Calculated properties

## an extra Al atom in amorphous ZrO2, charge +3, mean over cells
RPA on r²SCAN's orbitals results
remark: not checked against measurements; a learned potential made the glass; a lower path may be missing; from 1 of 3 cells
shift relative to r2SCAN in the migration barrier over 10 Å from the lowest site: 0.20 eV

## an extra K atom in organosilicate glass (SiCOH) with one methyl group to each Si, charge +1, mean over cells
RPA on r²SCAN's orbitals results
remark: not checked against measurements; the glass is a bond-switching model; from 1 of 3 cells
shift relative to r2SCAN in the migration barrier over 10 Å from the lowest site: 0.01 eV

## extra Na atom in borophosphosilicate glass with 3 B and 2 P per 14 Si, charge state +1, averaged over cells
RPA on r²SCAN's orbitals results
remark: not checked against measurements; the glass is a bond-switching model; from 1 of 2 cells
shift relative to r2SCAN in the migration barrier over 10 Å from the lowest site: 0.02 eV

## an extra Li atom in amorphous MgSiO3, charge +1, mean over cells
RPA on r²SCAN's orbitals results
remark: not checked against measurements; a learned potential made the glass; from 1 of 2 cells
shift relative to r2SCAN in the migration barrier over 10 Å from the lowest site: 0.04 eV

## interstitial Na atom in organosilicate glass (SiCOH) with one methyl per three Si atoms, charge state +1, averaged over cells
RPA on r²SCAN's orbitals results
remark: not checked against measurements; the glass is a bond-switching model; from 1 of 3 cells
shift relative to r2SCAN in the migration barrier over 10 Å from the lowest site: 0.02 eV

## aluminum interstitial in amorphous CaMgSi2O6, charge state +3, averaged over cells
RPA on r²SCAN's orbitals results
remark: not checked against measurements; a learned potential made the glass; a lower path may be missing; from 1 of 2 cells
shift relative to r2SCAN in the migration barrier over 10 Å from the lowest site: 0.03 eV

## copper interstitial in amorphous TeO2, charge state +1, averaged over cells
RPA on r²SCAN's orbitals results
remark: not checked against measurements; a learned potential made the glass; from 1 of 2 cells
shift relative to r2SCAN in the migration barrier over 10 Å from the lowest site: -0.02 eV

## molybdenum interstitial in amorphous Nb2O5, charge state +6, averaged over cells
RPA on r²SCAN's orbitals results
remark: not checked against measurements; a learned potential made the glass; a saddle is unconfirmed; a lower path may be missing; from 1 of 2 cells
shift relative to r2SCAN in the migration barrier over 10 Å from the lowest site: 0.27 eV